Formula; Space group; Case; Theory; Surface energy γ [J m-2]
Sc3Sn; P63/mmc, #194; (20-21) surface plane; r2SCAN; 1.2